Relaxed structures from a DFT study of atomic Cl adsorbed on Si-terminated NiSi2(111) precovered with 9.5 Cl per nm²

They can include metastable forms and reference structures, such as a clean host or a free molecule. Learned potentials proposed many of the starting structures, and made any amorphous part.

A slab (Cl12Ni36Si72), relaxed in rev-vdW-DF2 with the first 54 atoms held:
120
Lattice="11.5344 0 0 -5.7672 9.9891 0 0 0 27.5" pbc="T T F"
Si 0 2.22 6
Si 3.845 2.22 6
Si 7.69 2.22 6
Si -1.922 5.55 6
Si 1.922 5.55 6
Si 5.767 5.55 6
Si -3.845 8.879 6
Si 0 8.879 6
Si 3.845 8.879 6
Ni 1.922 1.11 6.785
Ni 5.767 1.11 6.785
Ni 9.612 1.11 6.785
Ni 0 4.44 6.785
Ni 3.845 4.44 6.785
Ni 7.69 4.44 6.785
Ni -1.922 7.769 6.785
Ni 1.922 7.769 6.785
Ni 5.767 7.769 6.785
Si 0 0 7.57
Si 3.845 0 7.57
Si 7.69 0 7.57
Si -1.922 3.33 7.57
Si 1.922 3.33 7.57
Si 5.767 3.33 7.57
Si -3.845 6.659 7.57
Si 0 6.659 7.57
Si 3.845 6.659 7.57
Si 1.922 1.11 9.139
Si 5.767 1.11 9.139
Si 9.612 1.11 9.139
Si 0 4.44 9.139
Si 3.845 4.44 9.139
Si 7.69 4.44 9.139
Si -1.922 7.769 9.139
Si 1.922 7.769 9.139
Si 5.767 7.769 9.139
Ni 0 0 9.924
Ni 3.845 0 9.924
Ni 7.69 0 9.924
Ni -1.922 3.33 9.924
Ni 1.922 3.33 9.924
Ni 5.767 3.33 9.924
Ni -3.845 6.659 9.924
Ni 0 6.659 9.924
Ni 3.845 6.659 9.924
Si 0 2.22 10.709
Si 3.845 2.22 10.709
Si 7.69 2.22 10.709
Si -1.922 5.55 10.709
Si 1.922 5.55 10.709
Si 5.767 5.55 10.709
Si -3.845 8.879 10.709
Si 0 8.879 10.709
Si 3.845 8.879 10.709
Si 0.024 0 12.284
Si -1.903 3.308 12.287
Si 1.937 3.349 12.27
Si 5.777 3.288 12.268
Si -3.825 6.629 12.302
Si 0.042 6.645 12.306
Si 3.904 6.64 12.268
Si -1.899 9.986 12.303
Si 1.962 9.97 12.286
Ni 0.023 2.225 13.034
Ni 3.822 2.224 13.034
Ni 7.71 2.187 13.028
Ni 5.803 5.478 13.04
Ni 1.997 5.571 13.038
Ni 3.897 8.86 13.032
Ni -1.888 5.507 13.066
Ni -3.844 8.873 13.063
Ni 0.052 8.883 13.071
Si -1.896 7.756 13.728
Si 9.642 1.094 13.836
Si 1.922 1.103 13.901
Si 5.752 1.144 13.871
Si 0.096 4.443 13.874
Si 7.73 4.389 13.899
Si 5.779 7.69 13.873
Si 1.979 7.778 13.905
Si 3.876 4.424 13.985
Si 0.077 2.233 15.439
Si 7.699 2.205 15.433
Si 3.733 2.251 15.43
Si 5.85 5.361 15.434
Si 2.095 5.642 15.438
Si 3.905 8.813 15.434
Si -1.788 5.5 15.503
Si -3.866 8.797 15.497
Si 0.028 8.946 15.505
Ni -1.877 7.748 15.94
Ni 9.662 1.085 16.071
Ni 5.686 1.2 16.13
Ni 0.209 4.477 16.135
Ni 5.784 7.579 16.132
Ni 1.88 0.966 16.185
Ni 7.894 4.395 16.184
Ni 1.909 7.889 16.191
Ni 3.894 4.419 16.389
Si -3.732 6.665 16.889
Si -0.017 6.683 16.893
Si -1.88 9.896 16.889
Si 7.642 0.198 16.971
Si -1.642 3.277 16.967
Si 5.672 9.778 16.967
Si 5.219 2.934 17.617
Si 1.944 4.014 17.618
Si 4.514 6.311 17.621
Cl 1.772 1.94 18.239
Cl 7.1 3.818 18.24
Cl 2.806 7.497 18.245
Cl -3.469 6.787 18.931
Cl -0.249 6.844 18.936
Cl -1.906 9.607 18.93
Cl 7.574 0.39 19.044
Cl -1.441 3.243 19.04
Cl 5.549 9.62 19.041
Cl 4.679 2.598 19.599
Cl 1.924 4.646 19.602
Cl 5.076 6.006 19.602

A slab (Cl12Ni36Si72), relaxed in rev-vdW-DF2 with the first 54 atoms held:
120
Lattice="11.5344 0 0 -5.7672 9.9891 0 0 0 27.5" pbc="T T F"
Si 0 2.22 6
Si 3.845 2.22 6
Si 7.69 2.22 6
Si -1.922 5.55 6
Si 1.922 5.55 6
Si 5.767 5.55 6
Si -3.845 8.879 6
Si 0 8.879 6
Si 3.845 8.879 6
Ni 1.922 1.11 6.785
Ni 5.767 1.11 6.785
Ni 9.612 1.11 6.785
Ni 0 4.44 6.785
Ni 3.845 4.44 6.785
Ni 7.69 4.44 6.785
Ni -1.922 7.769 6.785
Ni 1.922 7.769 6.785
Ni 5.767 7.769 6.785
Si 0 0 7.57
Si 3.845 0 7.57
Si 7.69 0 7.57
Si -1.922 3.33 7.57
Si 1.922 3.33 7.57
Si 5.767 3.33 7.57
Si -3.845 6.659 7.57
Si 0 6.659 7.57
Si 3.845 6.659 7.57
Si 1.922 1.11 9.139
Si 5.767 1.11 9.139
Si 9.612 1.11 9.139
Si 0 4.44 9.139
Si 3.845 4.44 9.139
Si 7.69 4.44 9.139
Si -1.922 7.769 9.139
Si 1.922 7.769 9.139
Si 5.767 7.769 9.139
Ni 0 0 9.924
Ni 3.845 0 9.924
Ni 7.69 0 9.924
Ni -1.922 3.33 9.924
Ni 1.922 3.33 9.924
Ni 5.767 3.33 9.924
Ni -3.845 6.659 9.924
Ni 0 6.659 9.924
Ni 3.845 6.659 9.924
Si 0 2.22 10.709
Si 3.845 2.22 10.709
Si 7.69 2.22 10.709
Si -1.922 5.55 10.709
Si 1.922 5.55 10.709
Si 5.767 5.55 10.709
Si -3.845 8.879 10.709
Si 0 8.879 10.709
Si 3.845 8.879 10.709
Si 0.024 0 12.284
Si -1.903 3.308 12.287
Si 1.937 3.349 12.27
Si 5.777 3.288 12.268
Si -3.825 6.629 12.302
Si 0.042 6.645 12.306
Si 3.904 6.64 12.268
Si -1.899 9.986 12.303
Si 1.962 9.97 12.286
Ni 0.023 2.225 13.034
Ni 3.822 2.224 13.034
Ni 7.71 2.187 13.028
Ni 5.803 5.478 13.04
Ni 1.997 5.571 13.038
Ni 3.897 8.86 13.032
Ni -1.887 5.507 13.066
Ni -3.844 8.873 13.063
Ni 0.052 8.883 13.071
Si -1.896 7.756 13.728
Si 9.642 1.094 13.835
Si 1.922 1.103 13.901
Si 5.752 1.144 13.871
Si 0.096 4.443 13.874
Si 7.73 4.389 13.899
Si 5.779 7.69 13.872
Si 1.979 7.778 13.905
Si 3.876 4.424 13.985
Si 0.077 2.233 15.439
Si 7.7 2.205 15.433
Si 3.733 2.251 15.43
Si 5.85 5.361 15.434
Si 2.095 5.642 15.438
Si 3.905 8.813 15.434
Si -1.788 5.5 15.503
Si -3.865 8.797 15.497
Si 0.027 8.946 15.505
Ni -1.877 7.748 15.94
Ni 9.662 1.085 16.071
Ni 5.686 1.2 16.13
Ni 0.209 4.477 16.135
Ni 5.784 7.579 16.132
Ni 1.88 0.966 16.185
Ni 7.894 4.394 16.184
Ni 1.909 7.889 16.191
Ni 3.894 4.419 16.389
Si -3.732 6.664 16.889
Si -0.016 6.682 16.893
Si -1.88 9.896 16.889
Si 7.642 0.197 16.97
Si -1.641 3.277 16.967
Si 5.672 9.778 16.966
Si 5.219 2.934 17.617
Si 1.944 4.014 17.618
Si 4.514 6.31 17.621
Cl 1.772 1.94 18.239
Cl 7.1 3.818 18.24
Cl 2.806 7.497 18.245
Cl -3.469 6.786 18.931
Cl -0.249 6.845 18.935
Cl -1.907 9.607 18.93
Cl 7.574 0.39 19.044
Cl -1.441 3.243 19.04
Cl 5.549 9.62 19.04
Cl 4.679 2.597 19.599
Cl 1.924 4.646 19.602
Cl 5.076 6.006 19.602

A slab (Cl12Ni36Si72), relaxed in rev-vdW-DF2 with the first 54 atoms held:
120
Lattice="11.5344 0 0 -5.7672 9.9891 0 0 0 27.5" pbc="T T F"
Si 0 2.22 6
Si 3.845 2.22 6
Si 7.69 2.22 6
Si -1.922 5.55 6
Si 1.922 5.55 6
Si 5.767 5.55 6
Si -3.845 8.879 6
Si 0 8.879 6
Si 3.845 8.879 6
Ni 1.922 1.11 6.785
Ni 5.767 1.11 6.785
Ni 9.612 1.11 6.785
Ni 0 4.44 6.785
Ni 3.845 4.44 6.785
Ni 7.69 4.44 6.785
Ni -1.922 7.769 6.785
Ni 1.922 7.769 6.785
Ni 5.767 7.769 6.785
Si 0 0 7.57
Si 3.845 0 7.57
Si 7.69 0 7.57
Si -1.922 3.33 7.57
Si 1.922 3.33 7.57
Si 5.767 3.33 7.57
Si -3.845 6.659 7.57
Si 0 6.659 7.57
Si 3.845 6.659 7.57
Si 1.922 1.11 9.139
Si 5.767 1.11 9.139
Si 9.612 1.11 9.139
Si 0 4.44 9.139
Si 3.845 4.44 9.139
Si 7.69 4.44 9.139
Si -1.922 7.769 9.139
Si 1.922 7.769 9.139
Si 5.767 7.769 9.139
Ni 0 0 9.924
Ni 3.845 0 9.924
Ni 7.69 0 9.924
Ni -1.922 3.33 9.924
Ni 1.922 3.33 9.924
Ni 5.767 3.33 9.924
Ni -3.845 6.659 9.924
Ni 0 6.659 9.924
Ni 3.845 6.659 9.924
Si 0 2.22 10.709
Si 3.845 2.22 10.709
Si 7.69 2.22 10.709
Si -1.922 5.55 10.709
Si 1.922 5.55 10.709
Si 5.767 5.55 10.709
Si -3.845 8.879 10.709
Si 0 8.879 10.709
Si 3.845 8.879 10.709
Si 7.716 0.006 12.273
Si -1.906 3.304 12.281
Si 1.946 3.317 12.294
Si 5.772 3.296 12.271
Si -3.825 6.635 12.302
Si 0.037 6.652 12.302
Si 3.881 6.653 12.276
Si -5.749 9.977 12.282
Si -1.885 9.971 12.282
Ni 0.007 2.189 13.036
Ni 3.854 2.176 13.04
Ni 7.694 2.22 13.02
Ni 1.979 5.568 13.035
Ni 3.859 8.887 13.046
Ni -1.898 5.514 13.068
Ni 5.784 5.507 13.053
Ni -3.823 8.874 13.065
Ni 0.058 8.893 13.071
Si -1.869 7.766 13.738
Si 0.058 4.403 13.828
Si 5.763 7.743 13.764
Si 1.928 1.101 13.908
Si 9.603 1.12 13.909
Si 3.883 4.374 13.912
Si 7.713 4.405 13.9
Si 1.965 7.769 13.93
Si 5.791 1.12 13.965
Si 0.04 2.142 15.449
Si 3.82 2.115 15.432
Si 7.679 2.249 15.4
Si 2.043 5.48 15.395
Si 5.811 5.405 15.469
Si -1.791 5.479 15.49
Si -3.807 8.798 15.49
Si 0.146 8.893 15.515
Si 3.834 8.865 15.462
Ni -1.808 7.74 15.946
Ni 5.77 7.678 15.976
Ni 0.176 4.36 16.082
Ni 1.915 0.936 16.198
Ni 9.562 1.113 16.183
Ni 3.871 4.268 16.237
Ni 7.854 4.453 16.187
Ni 2.016 7.6 16.238
Ni 5.834 1.133 16.296
Si -3.754 6.715 16.825
Si 0.008 6.541 16.875
Si 5.654 9.846 16.925
Si -1.803 9.863 16.93
Si -1.69 3.285 16.996
Si 4.026 6.468 16.95
Si 1.943 3.929 17.541
Si 7.735 0.667 17.63
Si 5.212 2.963 17.627
Cl 6.979 4.062 18.25
Cl 1.786 1.914 18.273
Cl 2.037 8.569 18.288
Cl -0.503 6.666 18.87
Cl -3.768 7.024 18.87
Cl 4.47 6.51 18.975
Cl -1.787 9.639 18.988
Cl 5.487 9.687 18.994
Cl -1.43 3.427 19.052
Cl 1.884 4.763 19.438
Cl 7.723 1.259 19.638
Cl 4.607 2.758 19.612

A slab (Cl12Ni36Si72), relaxed in rev-vdW-DF2 with the first 54 atoms held:
120
Lattice="11.5344 0 0 -5.7672 9.9891 0 0 0 27.5" pbc="T T F"
Si 0 2.22 6
Si 3.845 2.22 6
Si 7.69 2.22 6
Si -1.922 5.55 6
Si 1.922 5.55 6
Si 5.767 5.55 6
Si -3.845 8.879 6
Si 0 8.879 6
Si 3.845 8.879 6
Ni 1.922 1.11 6.785
Ni 5.767 1.11 6.785
Ni 9.612 1.11 6.785
Ni 0 4.44 6.785
Ni 3.845 4.44 6.785
Ni 7.69 4.44 6.785
Ni -1.922 7.769 6.785
Ni 1.922 7.769 6.785
Ni 5.767 7.769 6.785
Si 0 0 7.57
Si 3.845 0 7.57
Si 7.69 0 7.57
Si -1.922 3.33 7.57
Si 1.922 3.33 7.57
Si 5.767 3.33 7.57
Si -3.845 6.659 7.57
Si 0 6.659 7.57
Si 3.845 6.659 7.57
Si 1.922 1.11 9.139
Si 5.767 1.11 9.139
Si 9.612 1.11 9.139
Si 0 4.44 9.139
Si 3.845 4.44 9.139
Si 7.69 4.44 9.139
Si -1.922 7.769 9.139
Si 1.922 7.769 9.139
Si 5.767 7.769 9.139
Ni 0 0 9.924
Ni 3.845 0 9.924
Ni 7.69 0 9.924
Ni -1.922 3.33 9.924
Ni 1.922 3.33 9.924
Ni 5.767 3.33 9.924
Ni -3.845 6.659 9.924
Ni 0 6.659 9.924
Ni 3.845 6.659 9.924
Si 0 2.22 10.709
Si 3.845 2.22 10.709
Si 7.69 2.22 10.709
Si -1.922 5.55 10.709
Si 1.922 5.55 10.709
Si 5.767 5.55 10.709
Si -3.845 8.879 10.709
Si 0 8.879 10.709
Si 3.845 8.879 10.709
Si 7.716 0.006 12.273
Si -1.906 3.303 12.281
Si 1.946 3.317 12.294
Si 5.771 3.296 12.271
Si -3.825 6.634 12.302
Si 0.037 6.651 12.302
Si 3.881 6.653 12.276
Si -5.749 9.976 12.282
Si -1.885 9.97 12.283
Ni 0.007 2.189 13.035
Ni 3.854 2.175 13.039
Ni 7.694 2.219 13.02
Ni 1.979 5.567 13.035
Ni 3.859 8.887 13.046
Ni -1.898 5.513 13.067
Ni 5.784 5.506 13.053
Ni -3.823 8.873 13.066
Ni 0.058 8.893 13.071
Si -1.869 7.764 13.737
Si 0.058 4.403 13.828
Si 5.763 7.742 13.764
Si 1.928 1.101 13.908
Si 9.603 1.119 13.909
Si 3.884 4.373 13.912
Si 7.713 4.405 13.9
Si 1.966 7.769 13.93
Si 5.792 1.119 13.965
Si 0.041 2.14 15.448
Si 3.82 2.112 15.431
Si 7.679 2.249 15.399
Si 2.043 5.478 15.395
Si 5.811 5.404 15.47
Si -1.791 5.478 15.49
Si -3.807 8.796 15.489
Si 0.147 8.891 15.515
Si 3.834 8.864 15.462
Ni -1.808 7.739 15.946
Ni 5.77 7.676 15.976
Ni 0.176 4.358 16.083
Ni 1.915 0.933 16.197
Ni 9.562 1.112 16.183
Ni 3.871 4.265 16.237
Ni 7.855 4.452 16.186
Ni 2.017 7.598 16.238
Ni 5.835 1.131 16.296
Si -3.753 6.714 16.825
Si 0.009 6.539 16.875
Si 5.654 9.845 16.925
Si -1.802 9.862 16.93
Si -1.689 3.283 16.997
Si 4.025 6.465 16.951
Si 1.943 3.927 17.541
Si 7.736 0.666 17.63
Si 5.213 2.961 17.627
Cl 6.98 4.061 18.249
Cl 1.786 1.911 18.272
Cl 2.039 8.568 18.288
Cl -0.502 6.664 18.87
Cl -3.767 7.023 18.87
Cl 4.47 6.507 18.976
Cl -1.785 9.637 18.987
Cl 5.488 9.683 18.993
Cl -1.43 3.425 19.053
Cl 1.884 4.76 19.439
Cl 7.725 1.258 19.638
Cl 4.607 2.756 19.612

A slab (Cl11Ni36Si72), relaxed in rev-vdW-DF2 with the first 54 atoms held:
119
Lattice="11.5344 0 0 -5.7672 9.9891 0 0 0 27.5" pbc="T T F"
Si 0 2.22 6
Si 3.845 2.22 6
Si 7.69 2.22 6
Si -1.922 5.55 6
Si 1.922 5.55 6
Si 5.767 5.55 6
Si -3.845 8.879 6
Si 0 8.879 6
Si 3.845 8.879 6
Ni 1.922 1.11 6.785
Ni 5.767 1.11 6.785
Ni 9.612 1.11 6.785
Ni 0 4.44 6.785
Ni 3.845 4.44 6.785
Ni 7.69 4.44 6.785
Ni -1.922 7.769 6.785
Ni 1.922 7.769 6.785
Ni 5.767 7.769 6.785
Si 0 0 7.57
Si 3.845 0 7.57
Si 7.69 0 7.57
Si -1.922 3.33 7.57
Si 1.922 3.33 7.57
Si 5.767 3.33 7.57
Si -3.845 6.659 7.57
Si 0 6.659 7.57
Si 3.845 6.659 7.57
Si 1.922 1.11 9.139
Si 5.767 1.11 9.139
Si 9.612 1.11 9.139
Si 0 4.44 9.139
Si 3.845 4.44 9.139
Si 7.69 4.44 9.139
Si -1.922 7.769 9.139
Si 1.922 7.769 9.139
Si 5.767 7.769 9.139
Ni 0 0 9.924
Ni 3.845 0 9.924
Ni 7.69 0 9.924
Ni -1.922 3.33 9.924
Ni 1.922 3.33 9.924
Ni 5.767 3.33 9.924
Ni -3.845 6.659 9.924
Ni 0 6.659 9.924
Ni 3.845 6.659 9.924
Si 0 2.22 10.709
Si 3.845 2.22 10.709
Si 7.69 2.22 10.709
Si -1.922 5.55 10.709
Si 1.922 5.55 10.709
Si 5.767 5.55 10.709
Si -3.845 8.879 10.709
Si 0 8.879 10.709
Si 3.845 8.879 10.709
Si 0.026 0.002 12.292
Si -1.91 3.312 12.291
Si 1.946 3.332 12.27
Si 5.782 3.305 12.278
Si -3.821 6.634 12.31
Si 0.03 6.643 12.309
Si 3.892 6.644 12.287
Si -1.893 9.987 12.289
Si 1.951 9.986 12.294
Ni 0.025 2.222 13.029
Ni 3.845 2.212 13.02
Ni 7.696 2.207 13.036
Ni 1.981 5.549 13.005
Ni 0.035 8.891 13.045
Ni 3.882 8.879 13.041
Ni -1.903 5.508 13.074
Ni 5.797 5.499 13.066
Ni -3.823 8.885 13.057
Si 9.627 1.126 13.824
Si 5.787 7.729 13.776
Si -1.883 7.758 13.756
Si 1.956 7.763 13.835
Si 1.942 1.117 13.89
Si 5.765 1.13 13.904
Si 0.069 4.433 13.861
Si 3.879 4.405 13.941
Si 7.714 4.394 13.936
Si 0.085 2.211 15.439
Si 3.797 2.199 15.408
Si 2.043 5.567 15.381
Si 7.69 2.191 15.48
Si 5.811 5.414 15.529
Si -1.778 5.496 15.537
Si -3.794 8.813 15.496
Si 3.891 8.848 15.487
Si 0.085 8.89 15.503
Ni -1.824 7.728 15.976
Ni 5.805 7.668 15.997
Ni 9.648 1.103 16.056
Ni 0.198 4.445 16.131
Ni 1.994 7.753 16.1
Ni 1.933 0.977 16.171
Ni 5.741 1.133 16.18
Ni 7.868 4.41 16.213
Ni 3.856 4.361 16.283
Si -3.745 6.687 16.863
Si -1.835 9.867 16.937
Si 5.716 9.857 16.892
Si 7.72 0.002 16.998
Si -1.66 3.272 16.971
Si 3.908 6.627 16.993
Si 0.089 6.666 16.955
Si 5.205 2.938 17.614
Si 1.952 4.004 17.595
Cl 1.816 1.954 18.23
Cl 7.043 3.882 18.274
Cl -3.765 6.882 18.922
Cl -1.471 3.236 19.044
Cl 4.252 6.756 19.03
Cl -0.283 6.863 18.977
Cl -1.932 9.618 18.985
Cl 5.576 9.726 18.956
Cl 7.714 0.052 19.073
Cl 1.887 4.691 19.548
Cl 4.654 2.672 19.614
